At the r2SCAN level, TaCrAlC in P6_3mc shows a magnitude of the Cr spin magnetic moment with spin-orbit coupling of 1.77 μ_B. According to r2SCAN, SrMn2C2 in I4/mmm has a K0 of 120 GPa. According to r2SCAN, SrPtP2 in Cmcm has a computed band gap including spin-orbit coupling of 0.00 eV. At the r²SCAN+U level, La2NiPuO8 in P-1 shows a magnetic moment of 0.17 μB/atom.